Simulation summary

PBEsol predicts that antifluorite Na2Se (under biaxial strain of -1% in the (110) plane) has a minimum optical phonon frequency ω_min at the Γ point (imaginary modes negative) of 161.4 cm⁻¹, an average high-frequency dielectric constant of 3.966 and a directionally averaged long-wavelength refractive index of 1.991.